Simulation summary

Formula; Space group; System; Method; Result
Cu2MnSiS4; I-42m, #121; neutral Cu antisite on the Si site (CuSi), 32-site supercell, all Δμ = 0 relative to the elemental phases; DFT-PBEsol; formation enthalpy 1.4 eV
SrSc2TiO6; Pmn21, #31; -; GW (G₀W₀@r2SCAN); "computed widest band gap in the vicinity of the Fermi level 5.173 eV; computed energy separation between the highest filled and lowest empty states 5.173 eV"